Computed values

With GGA-PBEsol, we obtain for ordered Hf₀.₅Ti₀.₅N in P4/mmm, #123 (ε_biax = +1% in the (100) plane, all other strains zero) a mean distance to the nearest neighbour of 2.200 Å, a shortest distance from Ti to its first shell of neighbours of 2.200 Å and a longest distance from Ti to its first shell of neighbours of 2.206 Å.

With rev-vdW-DF2, we obtain for Ge₂Ti₂Te₅ in P3̄m1, #164 (ε_biax = +1.5% in the (112̄0) plane, all other strains zero) a mean distance to the nearest neighbour of 2.830 Å, a shortest distance from Ge to its first shell of neighbours of 2.924 Å and a longest distance from Ge to its first shell of neighbours of 2.926 Å.

With GGA-PBEsol, we obtain for RuSrBaO₄ in I4mm, #107 (ε_biax = -4.5% in the (001) plane, all other strains zero) a mean distance to the nearest neighbour of 2.109 Å, a shortest distance from Sr to its first shell of neighbours of 2.511 Å and a longest distance from Sr to its first shell of neighbours of 2.627 Å.

With GGA-PBE, we obtain for AlCoMnV in F4̄3m, #216 (in the NbMnCoAl lattice) a mean distance to the nearest neighbour of 2.573 Å and a mean distance from the V site to its 8 nearest neighbours of 2.573 Å.